PBE+U run on defect stannite Ga2S4Zn (1 0 1), thickness t = 18.6 Å (remark: doubtful: it includes the strain energy of another functional's geometry) finished: surface energy per unit area = 0.51 J m-2
PBEsol run on FeB-type HfSi (1 0 0), thickness t = 13.6 Å finished: surface energy per unit area = 2.72 J m-2
r2SCAN+D3(BJ) run on rock salt GaN (0 0 1), thickness t = 12.8 Å (remark: doubtful: it includes the strain energy of another functional's geometry) finished: surface energy per unit area = 1.55 J m-2
PET-OMAD-S (machine-learned potential) run on CMoNTa (11-20) (space group P-6m2, No. 187), thickness t = 5.4 Å finished: surface energy per unit area = 1.41 J m-2
PBEsol run on tetragonal γ-AlLiO2 (0 0 1), thickness t = 4.7 Å finished: surface energy per unit area = 1.68 J m-2
PBEsol run on CoNiSi4 (11-20) (space group R-3m, No. 166), thickness t = 7.6 Å (remark: doubtful: it includes the strain energy of another functional's geometry) finished: surface energy per unit area = 1.80 J m-2
PET-MAD-S 1.6 (machine-learned potential) run on β-Sn (1 1 0), thickness t = 8.4 Å finished: surface energy per unit area = 0.55 J m-2; vs experimental value: Sn (I41/amd): mean surface energy 0.673 J/m² (at melting point, in vacuum, zero creep)
PET-OMat-S (machine-learned potential) run on beta-N4Si3 (0001), thickness t = 5.9 Å finished: surface energy per unit area = 2.61 J m-2; vs experimental value: N4Si3 (phase not stated): mean surface energy 1.8 J/m² (clean powder surface)
PBE run on HfPtSi (1 1 0) (space group Pnma, No. 62), thickness t = 10.0 Å (remark: doubtful: it includes the strain energy of another functional's geometry) finished: surface energy per unit area = 2.10 J m-2
LDA run on Al3As3GaSb (0 1 0) (space group Cm, No. 8), thickness t = 10.2 Å finished: surface energy per unit area = 0.80 J m-2
PET-OMat-S (machine-learned potential) run on PdNi2 (space group Immm), (100) surface, 4.0 Å film finished: surface energy per unit area = 1.93 J m-2
WC run on Al4CuRu (1 0 0) (space group P4/nmm, No. 129), thickness t = 4.1 Å (remark: doubtful: it includes the strain energy of another functional's geometry) finished: surface energy per unit area = 1.57 J m-2
PBEsol run on CHf3N2 (10-10) (space group P6_322, No. 182), thickness t = 9.4 Å finished: surface energy per unit area = 3.36 J m-2
rigid-ion Morse (force field) run on CaZnO2 (space group R-3m), (11-20) surface, 6.4 Å film finished: surface energy per unit area = 1.30 J m-2
MACE-MPA-0 (machine-learned potential) run on HgPb3SeTe3 (0 1 0) (space group Amm2, No. 38), thickness t = 6.1 Å finished: surface energy per unit area = 0.27 J m-2
PET-OMat-S (machine-learned potential) run on CoTa2 (1 0 1) (space group I4/mcm, No. 140), thickness t = 3.9 Å finished: surface energy per unit area = 2.66 J m-2